| Compound | Functional | Remark | log10(k_des/s⁻¹) at 200 °C | log10(k_des/s⁻¹) at 300 °C | log10(k_des/s⁻¹) at 400 °C |
|---|---|---|---|---|---|
| Mo(111) with adsorbed MoOF2 | detailed balance with unit sticking on rev-vdW-DF2 | this method missed its lab check on binding energies | -44.5 | -33.5 | -25.7 |